We ran HSE06 on orthorhombic Cs₂PbGeO₄ (Pmmn, orthorhombic) and found that its calculated direct gap Eg^dir is 4.41 eV, its bandgap calculated with spin–orbit coupling (SOC) is 3.79 eV and its calculated minimum direct band gap with spin-orbit coupling is 4.11 eV.